Calculated properties

With r2SCAN meta-GGA, we obtain for Zr2Na5F13 (C2/m) a Na-projected mean phonon frequency of 185 cm-1, a Zr-projected mean phonon frequency of 254 cm-1 and a F-projected mean phonon frequency of 287 cm-1.
Calculations on Sn2ZnBeAs4 (I-4) with r2SCAN meta-GGA yield a Be-projected mean phonon frequency of 445 cm-1, a Zn-projected mean phonon frequency of 151 cm-1, a Sn-projected mean phonon frequency of 138 cm-1 and an As-projected mean phonon frequency of 174 cm-1.
With r2SCAN+U, we obtain for BiCrAsO6 (C2) a Bi-projected mean phonon frequency of 89 cm-1, a Cr-projected mean phonon frequency of 346 cm-1, an As-projected mean phonon frequency of 296 cm-1 and an O-projected mean phonon frequency of 457 cm-1.
With r2SCAN meta-GGA, we obtain for NaTiO(AsO4) (P21/c) a Na-projected mean phonon frequency of 171 cm-1, a Ti-projected mean phonon frequency of 315 cm-1, an As-projected mean phonon frequency of 333 cm-1 and an O-projected mean phonon frequency of 457 cm-1.
Calculations on HgAg2SiS4 (I-42m) with r2SCAN meta-GGA yield an Ag-projected mean phonon frequency of 67 cm-1, a Hg-projected mean phonon frequency of 53 cm-1, a Si-projected mean phonon frequency of 374 cm-1 and a S-projected mean phonon frequency of 255 cm-1.
With r2SCAN+U, we obtain for LiMn3(HSeO3)6(SeO3)2 (R-3) a Li-projected mean phonon frequency of 289 cm-1, a Mn-projected mean phonon frequency of 277 cm-1, a H-projected mean phonon frequency of 1621 cm-1, a Se-projected mean phonon frequency of 242 cm-1 and an O-projected mean phonon frequency of 436 cm-1.
Calculations on C8H4CuN4NiS4 (P42/mmc) with r2SCAN+rVV10 yield a Cu-projected mean phonon frequency of 197 cm-1, a Ni-projected mean phonon frequency of 237 cm-1, a C-projected mean phonon frequency of 850 cm-1, a N-projected mean phonon frequency of 731 cm-1, a H-projected mean phonon frequency of 1670 cm-1 and a S-projected mean phonon frequency of 287 cm-1.
Calculations on RuAgF6 (P-31c) with r2SCAN meta-GGA yield an Ag-projected mean phonon frequency of 84 cm-1, a Ru-projected mean phonon frequency of 279 cm-1 and a F-projected mean phonon frequency of 303 cm-1.
With r2SCAN meta-GGA, we obtain for Sn2O(CN2) (Pccn) a Sn-projected mean phonon frequency of 119 cm-1, a C-projected mean phonon frequency of 844 cm-1, an O-projected mean phonon frequency of 393 cm-1 and a N-projected mean phonon frequency of 547 cm-1.
Calculations on In5La3S12 (Ia-3d) with r2SCAN+rVV10 yield a La-projected mean phonon frequency of 98 cm-1, an In-projected mean phonon frequency of 125 cm-1 and a S-projected mean phonon frequency of 231 cm-1.
Calculations on Cu2MgSiSe2S2 (C2) with r2SCAN meta-GGA yield a Cu-projected mean phonon frequency of 115 cm-1, a Mg-projected mean phonon frequency of 239 cm-1, a Si-projected mean phonon frequency of 367 cm-1, a Se-projected mean phonon frequency of 159 cm-1 and a S-projected mean phonon frequency of 274 cm-1.
With r2SCAN meta-GGA, we obtain for magnesium tantalate (MgTa2O6) (Pbcn) a Mg-projected mean phonon frequency of 306 cm-1, a Ta-projected mean phonon frequency of 182 cm-1 and an O-projected mean phonon frequency of 477 cm-1.
With r2SCAN meta-GGA, we obtain for V4SrK2O12 (P4/nbm) a K-projected mean phonon frequency of 121 cm-1, a Sr-projected mean phonon frequency of 129 cm-1, a V-projected mean phonon frequency of 407 cm-1 and an O-projected mean phonon frequency of 420 cm-1.
Calculations on Li3BP2O8 (P-1) with r2SCAN meta-GGA yield a Li-projected mean phonon frequency of 371 cm-1, a B-projected mean phonon frequency of 837 cm-1, a P-projected mean phonon frequency of 653 cm-1 and an O-projected mean phonon frequency of 548 cm-1.
Calculations on Al2Te5 (C2/m) with r2SCAN+rVV10 yield an Al-projected mean phonon frequency of 268 cm-1 and a Te-projected mean phonon frequency of 96 cm-1.
With r2SCAN meta-GGA, we obtain for Na2CeCdO4 (P2/m) a Na-projected mean phonon frequency of 183 cm-1, a Ce-projected mean phonon frequency of 161 cm-1, a Cd-projected mean phonon frequency of 120 cm-1 and an O-projected mean phonon frequency of 334 cm-1.
Calculations on CrAlNiO4 (P41) with r2SCAN+U yield a Ni-projected mean phonon frequency of 216 cm-1, an Al-projected mean phonon frequency of 421 cm-1, a Cr-projected mean phonon frequency of 334 cm-1 and an O-projected mean phonon frequency of 503 cm-1.
Calculations on Sc2CrIr5B2 (P4/mbm) with r2SCAN meta-GGA yield a mean vibrational frequency of 241 cm-1, a θD (from mean phonon frequency) of 462 K, a maximum phonon gap width Δω_max of 84 cm-1, a zero-point energy of 44.8 meV/atom and a gravimetric heat capacity at constant volume (298 K) of 0.193 kJ/(kg K).
Calculations on ZrNCl (R-3m) with r2SCAN+rVV10 yield a Zr-projected mean phonon frequency of 221 cm-1, a N-projected mean phonon frequency of 556 cm-1 and a Cl-projected mean phonon frequency of 191 cm-1.
Calculations on AgGaSeS (I212121) with r2SCAN meta-GGA yield an Ag-projected mean phonon frequency of 70 cm-1, a Ga-projected mean phonon frequency of 176 cm-1, a Se-projected mean phonon frequency of 156 cm-1 and a S-projected mean phonon frequency of 257 cm-1.
With r2SCAN+U, we obtain for Mn2YBaO5 (P4/nmm) a mean vibrational frequency of 285 cm-1, a θD (from mean phonon frequency) of 546 K, a maximum phonon gap width Δω_max of 0 cm-1, a zero-point energy of 53.0 meV/atom and a gravimetric heat capacity at constant volume (298 K) of 0.451 kJ/(kg K).
With r2SCAN meta-GGA, we obtain for CsF2 (I4/mmm) a Cs-projected mean phonon frequency of 62 cm-1 and a F-projected mean phonon frequency of 167 cm-1.
Calculations on LiLa(CN2)2 (P21/m) with r2SCAN meta-GGA yield a Li-projected mean phonon frequency of 378 cm-1, a La-projected mean phonon frequency of 127 cm-1, a C-projected mean phonon frequency of 857 cm-1 and a N-projected mean phonon frequency of 560 cm-1.
With r2SCAN meta-GGA, we obtain for FeVP (Pnma) a mean vibrational frequency of 296 cm-1, a θD (from mean phonon frequency) of 567 K, a maximum phonon gap width Δω_max of 46 cm-1, a zero-point energy of 55.0 meV/atom and a gravimetric heat capacity at constant volume (298 K) of 0.454 kJ/(kg K).